Simulation summary

| formula | symmetry | case | method | remark | result |
|---|---|---|---|---|---|
| alpha-quartz SiO2 | - | Ir-for-Si substitution, net spin 2 μB at charge +1 and 3 μB at charge 0, in a metastable form at charge +1 | DD-r2SCAN | - | mass-weighted displacement ΔQ between the charge states (+1/0) 4.31 amu^½ Å; largest displacement of an atom between the charge states (+1/0) 0.33 Å |
| InGaZnO4 | P2/m | interstitial H next to interstitial O, with its cations ordered, net spin 1 μB at charge +2 and 0 μB at charge +1, in a metastable form at charge +1 | DFT (r2SCAN) | the pair isn't bound at some charges; one charge would lose its carrier to a band | mass-weighted displacement ΔQ between the charge states (+2/+1) 3.83 amu^½ Å; largest displacement of an atom between the charge states (+2/+1) 1.12 Å |
| cubic diamond (C) | - | substitutional Be dopant, net spin 1 μB at charge -1 and 0 μB at charge -2 | DFT (r2SCAN) | - | mass-weighted displacement ΔQ between the charge states (-1/-2) 0.43 amu^½ Å; largest displacement of an atom between the charge states (-1/-2) 0.10 Å |
| wurtzite GaN | P63mc | Si on N's site, net spin 1 μB at charge +4 and 0 μB at charge +3, in a metastable form at charge +4 | DD-r2SCAN | it has rearranged away from the named sites; one charge is never the lowest (negative U); the same atoms are lower as another defect; an unsure charge correction | mass-weighted displacement ΔQ between the charge states (+4/+3) 2.57 amu^½ Å; largest displacement of an atom between the charge states (+4/+3) 0.15 Å |
| m-ZrO2 | - | S-for-O substitution, on the O site with 3 Zr neighbours at a mean 2.09 Å, net spin 0 μB at charge +6 and 1 μB at charge +5, in a metastable form at charge +5 | HISS | it has rearranged away from the named sites; one charge is never the lowest (negative U); an unsure charge correction | mass-weighted displacement ΔQ between the charge states (+6/+5) 1.89 amu^½ Å; largest displacement of an atom between the charge states (+6/+5) 0.14 Å |
| beta-Si3N4 | P63/m | Si on N's site, on the N site with 3 Si neighbours at a mean 1.73 Å, net spin 0 μB at charge +1 and 1 μB at charge 0 | hybrid DFT (HSE06) | one charge is never the lowest (negative U) | mass-weighted displacement ΔQ between the charge states (+1/0) 3.51 amu^½ Å; largest displacement of an atom between the charge states (+1/0) 0.57 Å |
| H interstitial near the Si4O5N2–Si(001) interface | - | 2.5 Å into the Si from interface 2, bonded to 2 Si at charge +1, bonded to 1 Si at charge -1 | hybrid DFT (HSE06) | one site in one model; its depth differs with its charge; this method missed its lab check; includes rebonding | mass-weighted displacement ΔQ between the charge states (+1/-1) 5.8 amu^½ Å |
| monoclinic HfO2 | - | Hg-for-Hf substitution, net spin 1 μB at charge -3 and 0 μB at charge -4, in a metastable form at charge -4 | DFT (r2SCAN) | one charge is never the lowest (negative U) | mass-weighted displacement ΔQ between the charge states (-3/-4) 15.80 amu^½ Å; largest displacement of an atom between the charge states (-3/-4) 1.06 Å |
| zinc-blende GaAs | F-43m | vacancy of Ga, net spin 1 μB at charge -2 and 0 μB at charge -3 | DD-r2SCAN | - | mass-weighted displacement ΔQ between the charge states (-2/-3) 3.17 amu^½ Å; largest displacement of an atom between the charge states (-2/-3) 0.22 Å |
| beta-Ga2O3 | C2/m, monoclinic | C interstitial, net spin 0 μB at charge 0 and 1 μB at charge -1, in a metastable form at charge 0 | DD-r2SCAN | - | mass-weighted displacement ΔQ between the charge states (0/-1) 7.71 amu^½ Å; largest displacement of an atom between the charge states (0/-1) 1.34 Å |
| diamond cubic Si | Fd-3m, cubic | substitutional Ni dopant, net spin 1 μB at charge +1 and 0 μB at charge 0 | DD-r2SCAN | the spin is unsure | mass-weighted displacement ΔQ between the charge states (+1/0) 2.24 amu^½ Å; largest displacement of an atom between the charge states (+1/0) 0.15 Å |
| wurtzite AlN | - | Al monovacancy adjacent to a Be-for-Al substitution, net spin 2 μB at charge +2 and 1 μB at charge +1 | DD-r2SCAN | the same atoms are lower as another defect | mass-weighted displacement ΔQ between the charge states (+2/+1) 1.14 amu^½ Å; largest displacement of an atom between the charge states (+2/+1) 0.11 Å |
| alpha-Al2O3 | R-3c, rhombohedral | Se-for-O substitution, net spin 1 μB at charge +5 and 0 μB at charge +4 | DFT (r2SCAN) | it has rearranged away from the named sites; an unsure charge correction | mass-weighted displacement ΔQ between the charge states (+5/+4) 2.46 amu^½ Å; largest displacement of an atom between the charge states (+5/+4) 0.23 Å |
| alpha-Ge | - | substitutional Os dopant, net spin 0 μB at charge 0 and 1 μB at charge -1 | DFT (r2SCAN) | one charge would lose its carrier to a band; depends on the cell's size | mass-weighted displacement ΔQ between the charge states (0/-1) 0.47 amu^½ Å; largest displacement of an atom between the charge states (0/-1) 0.01 Å |
| interstitial hydrogen near the interface between amorphous HfO2 and the underlying amorphous In3GaZn2O8 | - | 3.0 Å into the amorphous In3GaZn2O8 from interface 1, bonded to 1 O at charge +1, bonded to 1 Ga + 1 In at charge -1 | hybrid DFT (HSE06) | one site in one model; one charge is only metastable; this method missed its lab check; includes rebonding | mass-weighted displacement ΔQ between the charge states (+1/0) 5.5 amu^½ Å |
| ZrHfO4 | Pc, monoclinic | W-for-Hf substitution, net spin 1 μB at charge -5 and 0 μB at charge -6 | DFT (r2SCAN) | one charge is never the lowest (negative U); the same atoms are lower as another defect; an unsure charge correction; one charge would lose its carrier to a band | mass-weighted displacement ΔQ between the charge states (-5/-6) 6.45 amu^½ Å; largest displacement of an atom between the charge states (-5/-6) 0.50 Å |